Calculated properties

With r2SCANh, we obtain for CaZnO2 (Pnma) a total magnetic moment per atom of 0.0 μB/atom. Calculations on Ga4GeSb2Se (I-4, no. 82) with r2SCAN+rVV10 yield a total magnetic moment per atom of 0.0 μB/atom. With r2SCAN meta-GGA, we obtain for CuCdAlS3 (Cm) a total magnetic moment per atom of 0.0 μB/atom. With r2SCAN+rVV10, we obtain for HfN2Ti3 (Amm2, no. 38) a total magnetic moment per atom of 0.0 μB/atom. Calculations on Bi2O2Se (I4/mmm, no. 139) with HSE06 hybrid DFT yield a total magnetic moment per atom of 0.0 μB/atom. Calculations on Cu2Ga2Te3S (C2) with HSE06 hybrid DFT yield a total magnetic moment per atom of 0.0 μB/atom. With r2SCAN meta-GGA, we obtain for Ca2PuRu2 (C2/c, no. 15) a total magnetic moment per atom of 0.8 μB/atom. Calculations on Rh17S15 (Pm-3m, no. 221) with revTPSS yield a total magnetic moment per atom of 0.0 μB/atom. With r2SCAN meta-GGA, we obtain for Y8N7 (Fm-3m) a total magnetic moment per atom of 0.0 μB/atom. Calculations on Pu2Si3 (Cmcm, no. 63) with r2SCAN meta-GGA yield a total magnetic moment per atom of 0.0 μB/atom. With r2SCAN meta-GGA, we obtain for La2O5Sn (Pnma, no. 62) a total magnetic moment per atom of 0.0 μB/atom. With r2SCAN meta-GGA, we obtain for CuHgTe2 (I-42d, no. 122) a total magnetic moment per atom of 0.0 μB/atom. With r2SCAN+rVV10, we obtain for Al2Mg2Po5 (P-3m1, no. 164) a total magnetic moment per atom of 0.0 μB/atom. Calculations on NiAs-type FeSb (P63/mmc, no. 194) with r2SCAN meta-GGA yield a total magnetic moment per atom of 0.0 μB/atom. With r2SCAN+rVV10, we obtain for K3O4V (I-42m, no. 121) a total magnetic moment per atom of 0.0 μB/atom. With r2SCAN meta-GGA, we obtain for Ge3LiNi5 (P63/mcm, no. 193) a total magnetic moment per atom of 0.0 μB/atom.